Sc3Te4 (001) [C2/m], 6.3 Å thick film by hybrid DFT (HSE06) → calculated E_gap 0.00 eV
TaTe5 [Cmcm] by r2SCAN+D3(BJ)-ATM → calculated E_gap 0.00 eV